Within PBEsol on HSE06 geometries, N on O's site next to Sr on Hf's site in HfZrO4 in Pc (polar orthorhombic phase, Hf and Zr in alternate (001) planes, charge +2, spin 1/2, on the O site with 2 Hf and 1 Zr at a mean 2.11 Å, about C1 symmetry, nucleus: Zr with 7 O at 2.05 to 2.44 Å, 3.3 Å from the atom with the most spin) is found to have a CQ(⁹¹Zr) of -57.1 MHz and a spin density integrated over the atom's Voronoi cell of 0.009 electrons.

Ti on Zr's site next to a vacancy of O in monoclinic ZrO2 in P21/c (charge +1, spin 1/2, on the O site with 3 Zr at a mean 2.09 Å, about C1 symmetry, nucleus: Zr with 6 O at 2.00 to 2.25 Å, 3.59 Å from the atom with the most spin) was studied in PBEsol on HSE06 geometries (remark: not checked against measurements), where its CQ(⁹¹Zr) equals -48.2 MHz.